Calculated properties

formula; symmetry; system; method; remark; result; lab value
AgAuSn; I4/mmm, No. 139; [110] axis strained uniaxially by +1.5%; RPBE; -; density of states within about 0.2 eV of the Fermi level 0.344 states/eV per atom; -
V3Ta3C4; P-3m1, No. 164; at 5 gigapascals; GGA-PBEsol; -; "density of states within about 0.2 eV of the Fermi level 0.599 states/eV per atom; spin polarisation near the Fermi level -0.13 %; largest spin moment on one atom 0.497 μB"; -
Co2NiCu; Pmm2, No. 25; ε_biax = -2.4% in the (001) plane; GGA-PBEsol; -; "density of states within about 0.2 eV of the Fermi level 1.046 states/eV per atom; mean Fermi velocity 2.521 10⁵ m/s; spin polarisation near the Fermi level -69.25 %; largest spin moment on one atom 1.577 μB; energy relative to the unstrained cell 14.62 meV/atom; mean in-plane stress, positive in tension -9.191 GPa"; -
CdCuO2; P4/nmm, No. 129; -; LDA; -; density of states within about 0.2 eV of the Fermi level 0.332 states/eV per atom; -
B2 CoFe; -; -; MS2; -; "density of states within about 0.2 eV of the Fermi level 0.467 states/eV per atom; mean Fermi velocity 4.936 10⁵ m/s; spin polarisation near the Fermi level -35.12 %; largest spin moment on one atom 2.974 μB"; ordered moment 3 μB (CuZn type, for Fe, ordered state)
PdNiGeSi; P21/m; +3% biaxial strain in the (001) plane; GGA-PBE; -; "density of states within about 0.2 eV of the Fermi level 0.347 states/eV per atom; energy relative to the unstrained cell 14.44 meV/atom; mean in-plane stress, positive in tension 5.029 GPa"; -
rocksalt CdO; -; at 4 gigapascals; LDA; -; density of states within about 0.2 eV of the Fermi level 0.037 states/eV per atom; -
Zr2TaMoC4; C2/m; +1.5% biaxial strain in the (100) plane; GGA-PBE; -; "density of states within about 0.2 eV of the Fermi level 0.381 states/eV per atom; energy relative to the unstrained cell 8.733 meV/atom; mean in-plane stress, positive in tension 7.730 GPa"; -
Sc2Ru3Pd3C2; P-4m2, No. 115; keeping the Sc2Ru3Ni3C2 lattice; revPBE; -; density of states within about 0.2 eV of the Fermi level 0.447 states/eV per atom; -
BaIn2Al2; Imm2, No. 44; -; PBEsol+SOC; -; density of states within about 0.2 eV of the Fermi level 0.270 states/eV per atom; -
L12 PtAu3; -; [111] axis strained uniaxially by -0.5%; RPBE; doubtful: the k-mesh, or the interpolation on it, may be too coarse; "density of states within about 0.2 eV of the Fermi level 0.467 states/eV per atom; mean Fermi velocity 6.789 10⁵ m/s"; -
PbHgTe2; R-3m, No. 166; at 3 gigapascals; r²SCAN; -; "density of states within about 0.2 eV of the Fermi level 0.322 states/eV per atom; mean Fermi velocity 6.869 10⁵ m/s"; -
Sn2SSe2Te; P3m1, No. 156; biaxially strained by +2% in the (0001) plane, cell otherwise fixed; PBE+D3(BJ); -; "density of states within about 0.2 eV of the Fermi level 0.212 states/eV per atom; energy relative to the unstrained cell 7.334 meV/atom; mean in-plane stress, positive in tension 2.221 GPa"; -
PdCo2Si6; Immm, No. 71; -; LAK; -; density of states within about 0.2 eV of the Fermi level 0.251 states/eV per atom; -
PdNiGe2; Pmn21, No. 31; [001] axis strained uniaxially by +1%; GGA-PBEsol; -; "density of states within about 0.2 eV of the Fermi level 0.318 states/eV per atom; energy relative to the unstrained cell 0.490 meV/atom; uniaxial stress, positive in tension 1.092 GPa"; -
NiSi; Pmmn, No. 59; [100] axis strained uniaxially by -0.75%; LDA; -; "density of states within about 0.2 eV of the Fermi level 0.262 states/eV per atom; mean Fermi velocity 5.961 10⁵ m/s; energy relative to the unstrained cell 0.181 meV/atom; uniaxial stress, positive in tension -0.735 GPa"; -
CaZrPt2Pb; Cmmm; at 2 GPa; GGA-PBE; doubtful: the k-mesh, or the interpolation on it, may be too coarse; density of states within about 0.2 eV of the Fermi level 0.493 states/eV per atom; -
SrCd4La; F-43m, No. 216; -; r²SCAN; -; density of states within about 0.2 eV of the Fermi level 0.497 states/eV per atom; -
Mn3Fe5; Cmm2; -; GGA-PBEsol; -; "density of states within about 0.2 eV of the Fermi level 1.199 states/eV per atom; spin polarisation near the Fermi level 44.78 %; largest spin moment on one atom 2.287 μB"; -
BiSb6; C2/m, No. 12; -; LDA; -; density of states within about 0.2 eV of the Fermi level 0.504 states/eV per atom; -
TaMo3As4; P-6m2, No. 187; [0001] axis strained uniaxially by +1%; optB88-vdW; -; "density of states within about 0.2 eV of the Fermi level 0.415 states/eV per atom; energy relative to the unstrained cell 1.234 meV/atom; uniaxial stress, positive in tension 2.407 GPa"; -
Ti6SnSb; P-6m2, No. 187; at 7.5 gigapascals; revTPSS; -; density of states within about 0.2 eV of the Fermi level 1.143 states/eV per atom; -
LiCu2; P6/mmm; -; LDA; -; "density of states within about 0.2 eV of the Fermi level 0.280 states/eV per atom; mean Fermi velocity 9.836 10⁵ m/s"; -
AlSi2O6; C222, No. 21; ε_biax = -1% in the (001) plane; GGA-PBE; -; density of states within about 0.2 eV of the Fermi level 0.680 states/eV per atom; -
Ti5C2N3; R-3m, No. 166; ε_biax = -3% in the (0001) plane; LDA (VWN); -; density of states within about 0.2 eV of the Fermi level 0.314 states/eV per atom; -
Co2PdNi; R-3m, No. 166; ε_biax = -2% in the (0001) plane; GGA-PBEsol; -; "density of states within about 0.2 eV of the Fermi level 1.140 states/eV per atom; spin polarisation near the Fermi level -62.37 %; largest spin moment on one atom 1.728 μB; energy relative to the unstrained cell 14.53 meV/atom; mean in-plane stress, positive in tension -10.60 GPa"; -
CoPtSi2; P4/mmm, No. 123; -; r²SCAN; -; "density of states within about 0.2 eV of the Fermi level 0.539 states/eV per atom; mean Fermi velocity 5.570 10⁵ m/s"; -
antiperovskite Cr3GaN; Pm-3m; -; r²SCAN; -; density of states within about 0.2 eV of the Fermi level 0.906 states/eV per atom; -
Au2Cu2In3Sn; Pmm2, No. 25; biaxially strained by +2% in the (010) plane, cell otherwise fixed; r²SCAN; doubtful; "density of states within about 0.2 eV of the Fermi level 0.310 states/eV per atom; energy relative to the unstrained cell 7.382 meV/atom"; -
CrCo3Tl2Se4; P-4m2, No. 115; under +2.4% shear between [110] and [001]; LDA; doubtful; "density of states within about 0.2 eV of the Fermi level 0.527 states/eV per atom; spin polarisation near the Fermi level 39.30 %; largest spin moment on one atom 2.537 μB"; -
Cu3Ni; I4/mmm; -1% uniaxial strain along [100]; GGA-PBEsol; doubtful: the average over energy may be far from the value at the Fermi level itself, and can even change the other way; density of states within about 0.2 eV of the Fermi level 0.464 states/eV per atom; -
Mo2Re; Fmmm; -; GGA-PBE; -; "density of states within about 0.2 eV of the Fermi level 0.878 states/eV per atom; mean Fermi velocity 6.551 10⁵ m/s"; -